Computed values

Within r²SCAN+rVV10, the reaction Ru(tmm)(CO)3 → Ru(tmm)(CO)2* + CO* (Ru(tmm)(CO)3 = tricarbonyl(trimethylenemethane)ruthenium) at a full inhibitor layer of iodoethane (bound by EtI → C2H5* + I*; 1.7 per nm²) on clean TiN(100) (1.78 nm² supercell) (remark: an unconfirmed saddle) is found to have a qB(reacting Ti, TS) from Bader charge analysis of 1.86 e, a qB(reacting Ru, TS) from Bader charge analysis of 0.78 e and a qB(reacting C, TS) from Bader charge analysis of 0.81 e.